Simulation summary

Calculations on Ni₂Be₁₂C₃ (I4/mmm) with r2SCAN yield a density ρ of 3.42 g cm⁻³, a decomposition energy ΔEd (compound minus competing phases) of 34 meV atom⁻¹, a cohesive energy (E_coh) of 4.83 eV/atom and an electronic DOS g(EF) of 0.08 per eV per atom.

Calculations on Fe₂OCl₄ (C2/m) with r2SCAN yield a density ρ of 2.37 g cm⁻³ and a cohesive energy (E_coh) of 3.66 eV/atom.

Calculations on PdVBr₄ (P2/m) with r2SCAN yield a density ρ of 4.90 g cm⁻³, a decomposition energy ΔEd (compound minus competing phases) of 40 meV atom⁻¹, a cohesive energy (E_coh) of 3.20 eV/atom and an electronic DOS g(EF) of 0.08 per eV per atom.

With r2SCAN, we obtain for Ti2ZnN (P63/mmc) a density ρ of 5.59 g cm⁻³, a decomposition energy ΔEd (compound minus competing phases) of 39 meV atom⁻¹, a cohesive energy (E_coh) of 5.05 eV/atom and an electronic DOS g(EF) of 0.47 per eV per atom.

In experiments on NaCl (Fm-3m), the density is 2.165 g/cm³ (printed as relative density) and the cohesive energy is 3.4 eV per atom (rock-salt). Calculations on NaCl with r2SCAN yield a density ρ of 2.20 g cm⁻³, a decomposition energy ΔEd (compound minus competing phases) of -504 meV atom⁻¹ and a cohesive energy (E_coh) of 3.28 eV/atom.

Calculations on Tm₃TiBi₅ (P6₃/mcm) with r²SCAN+rVV10 yield a density ρ of 11.28 g cm⁻³ and an electronic DOS g(EF) of 0.339 per eV per atom.

Calculations on YPtGe (Amm2) with r2SCAN yield a density ρ of 9.47 g cm⁻³, a decomposition energy ΔEd (compound minus competing phases) of 86 meV atom⁻¹, a cohesive energy (E_coh) of 5.71 eV/atom and an electronic DOS g(EF) of 0.67 per eV per atom.

Calculations on ZrCuIn (F4̄3m) with PBE yield a density ρ of 7.37 g cm⁻³, a decomposition energy ΔEd (compound minus competing phases) of 26 meV atom⁻¹, a cohesive energy (E_coh) of 4.25 eV/atom and an electronic DOS g(EF) of 0.058 per eV per atom.

As measured, PbSiO3 (alamosite, P2/c) has a density of 6.488 g/cm³. With r²SCAN+rVV10, we obtain for PbSiO3 (R-3) a density ρ of 6.67 g cm⁻³, a decomposition energy ΔEd (compound minus competing phases) of 87 meV atom⁻¹ and a cohesive energy (E_coh) of 5.61 eV/atom.

Calculations on Co₂TeO₆ (P3̄1m) with r²SCAN+U yield a density ρ of 5.44 g cm⁻³ and a decomposition energy ΔEd (compound minus competing phases) of 68 meV atom⁻¹.

With r2SCAN, we obtain for Cu₃Ag₂AuSi (R3̄m) a density ρ of 10.21 g cm⁻³, a cohesive energy (E_coh) of 3.56 eV/atom and an electronic DOS g(EF) of 0.28 per eV per atom.

Calculations on CuMg₉O₁₀ (C2/m) with r2SCAN yield a density ρ of 3.94 g cm⁻³, a decomposition energy ΔEd (compound minus competing phases) of 28 meV atom⁻¹ and a cohesive energy (E_coh) of 5.11 eV/atom.

Calculations on NaNi2As2 (I4/mmm) with BEEF-vdW yield a density ρ of 5.63 g cm⁻³ and an electronic DOS g(EF) of 0.60 per eV per atom.

Calculations on AgMnF3 (R-3) with r²SCAN+U yield a density ρ of 4.97 g cm⁻³.

Calculations on CaZr(BO₃)₂ (R3̄) with r²SCAN+U yield a density ρ of 3.64 g cm⁻³ and a decomposition energy ΔEd (compound minus competing phases) of 9 meV atom⁻¹.

In experiments on EuBr2 (P4/n), the density is 5.44 g/cm³. With r²SCAN+rVV10, we obtain for EuBr₂ (Fm3̄m) a density ρ of 5.35 g cm⁻³.